Q: What does HSE06 give for a near-interface V_Ga at SiO₂/GaN(11̄00) (3.4 Å deep in GaN, measured from interface 2, 4-fold coordinated by N) (remark: one site in one model; a metastable level; a broken-symmetry spin state; this method missed its lab check)?
A: The defect transition level (+1/0) above EV of GaN is 0.75 eV, the Ec − E(+1/0), GaN is 2.46 eV, the ε(+1/0) − E_VBM, a-SiO₂ is 2.02 eV and the conduction band minimum of amorphous SiO₂ minus the (+1/0) charge transition level is 5.45 eV.